{"formula": "Y3Te4", "sg": "Pm-3m", "xc": "r2SCAN+rVV10", "bulk modulus [GPa]": 59}
{"formula": "InCdHgNaTe4", "sg": "I-4", "case": "temperature: 600, bands: hse06, carriers: holes, doping: 19", "xc": "derived from AMSET without the carriers' screening of phonons (r2SCAN's bands fitted to HSE06's, with spin-orbit coupling), and from the phonons' Boltzmann equation (r2SCAN)", "peak figure of merit with holes at 600 K for the lattice scaled from 300 K": 0.91}
{"formula": "NaSbSe2", "sg": "R-3m", "xc": "HSE", "computed least direct gap [eV]": 1.41, "computed band gap with spin-orbit coupling [eV]": 1.07, "expt.": "NaSbSe2 (Fm-3m): band gap = 1.3 eV (298 K, approximate)"}
{"formula": "ZrMgSb", "sg": "Pnma", "xc": "r²SCAN", "remark": "the magnetic order is undecided", "largest atomic moment [μB]": 0.41, "magnetisation [T]": 0.12, "size of the spin polarisation at Fermi level [%]": 15, "lead of parallel spins over the best other order [meV per magnetic atom]": 5}
{"formula": "BiNdTe", "sg": "P4/nmm", "case": "(001) slab", "xc": "r2SCAN+rVV10", "surface energy [J/m2]": 0.55}
{"formula": "Cs2ScH2P2O6Cl", "sg": "P-3m1", "xc": "r²SCAN", "formation energy [eV/atom]": -2.32}
{"formula": "Ni2ScB2C", "sg": "I4/mmm", "case": "spin-orbit: if heavy", "xc": "isotropic Eliashberg theory in r2SCAN", "superconducting temperature by isotropic Eliashberg theory [K]": 22.8, "expt.": "superconducting temperature = 15.5 K (LuNi2B2C type)"}
{"formula": "Tl2SrTe2", "sg": "R-3m", "xc": "HSE", "computed least direct gap [eV]": 1.90, "computed band gap with spin-orbit coupling [eV]": 1.29}
{"formula": "Ru2Tc2C", "sg": "P6_3/mmc", "xc": "r²SCAN", "formation energy [eV/atom]": -0.02}
{"formula": "Ga2Be5N2S5", "sg": "R3m", "xc": "HSE", "complexity factor of the electrons in HSE06": 1.2, "electron mass in HSE06, in the lightest direction [mₑ]": 0.28, "electron mass in HSE06, in the heaviest direction [mₑ]": 2.31, "least vertical distance from the electrons' band to the next, near its edge, in HSE06 [eV]": 1.55, "assured complexity factor of the electrons in HSE06": 1.2, "assured density-of-states mass of the electrons in HSE06 [mₑ]": 0.45}
{"formula": "ScGeTe", "sg": "P4/nmm", "xc": "a learned potential, on a structure that the potential relaxed and DFT didn't", "volume by a learned potential, on a structure that it relaxed and DFT didn't [Å³ per atom]": 21.63, "formation energy by a learned potential, on a structure that it relaxed and DFT didn't [eV per atom]": -0.877, "energy above rivals by a learned potential, on a structure that it relaxed and DFT didn't [meV per atom]": 97}
{"formula": "AlTc16Zr4Sc3", "sg": "P3m1", "case": "spin-orbit: if heavy", "xc": "r2SCAN with the coupling to phonons", "Sommerfeld coefficient γ in r2SCAN, with any correction for spin-orbit coupling [mJ/(mol K²)]": 115.28}